Computed values

- W at the Ir(111)/TaN(0001) coincidence interface with Ta-terminated WC-type TaN, substituting on the most compressed Ir site, one solute atom per 1.02 nm², matched at 16:13 surface cells, rotated by 13.9°, TaN strained by 2.7% and 2.7%: r²SCAN (remark: not checked against measurements; an idealized interface, with no sites tried inside the TaN) segregation energy from a substitutional site in bulk Ir (negative if bound) 0.34 eV
- indium impurity at the CSL Σ5 (210)[001] symmetric tilt boundary in fcc iridium, solute on the Ir site 1.2 Å away from the interface plane, boundary area of 0.83 nm² per solute atom: r²SCAN (remark: this method missed its lab check) segregation energy from a substitutional site in bulk Ir (negative if bound) -0.51 eV
- molybdenum segregated at the Ir(111)∥N-terminated wz-AlN(000-1) coincidence interface, substituting on the most compressed Ir site, one solute atom per 0.77 nm², matched at 4:3 surface cells, rotated by 30°, AlN strained by 1% and 1%: r²SCAN (remark: not checked against measurements; an idealized interface, with no sites tried inside the AlN) segregation energy from a substitutional site in bulk Ir (negative if bound) -0.04 eV
- Cu at the CSL interface of Ir(111) with two graphene layers, solute at the most compressed Ir position (substitutional), 0.83 nm² per solute, 13:16 matched surface cells, 13.9° in-plane twist, -0.5% and -0.5% strain on graphene: r2SCAN+rVV10 (remark: not checked against measurements; an idealized interface, with no sites tried inside the graphene) segregation energy from a substitutional site in bulk Ir (negative if bound) -0.33 eV
- Mn at the Ir/α-Al2O3 coincidence phase boundary, (111) plane of Ir against the Al-terminated (0001) plane of α-Al2O3, one solute atom per 0.77 nm², with Al2O3 strained -1.1% and -1.1% to fit a 3:1 surface-cell match at 30° rotation: r²SCAN (remark: not checked against measurements; an idealized interface, with no sites tried inside the Al2O3; the cell's two interfaces act on each other across the thin layer) segregation energy from a substitutional site in bulk Ir (negative if bound) (most stable site) -0.42 eV
- Mn at the coincidence interface of Ir(111) with bcc Ta(110), one solute atom per 0.77 nm², matched at 6:5 surface cells, rotated by 19.5°, Ta strained by 0.8% and -1.3%: r²SCAN (remark: not checked against measurements; an idealized interface, with no sites tried inside the Ta) segregation energy from a substitutional site in bulk Ir (negative if bound) (most stable site) -0.06 eV
- aluminum at the coincidence-lattice interface between the (111) face of Ir and the (0001) face of Ti, areal solute density 1/1.02 nm⁻², commensurate 16:13 surface cells, θ = 13.9°, ε(Ti) = 2.7%, 2.7%: RPBE (remark: not checked against measurements; an idealized interface, with no sites tried inside the Ti; the interface's composition is only metastable; a lower structure may exist) segregation energy from a substitutional site in bulk Ir (negative if bound) (most stable site) -0.04 eV